Calculated properties

| formula | space group | case | theory | lowest of the three local vibrational mode energies of S (host atoms fixed) [meV] | S vibrational energy ħω (middle of three modes, frozen host lattice) [meV] | highest vibrational mode energy ħω of S (host atoms fixed) [meV] |
|---|---|---|---|---|---|---|
| ScAl3 | Pm-3m | V_Sc–S complex, S coordinated by 4 Al and 1 Sc | r2SCAN | 26 | 31 | 31 |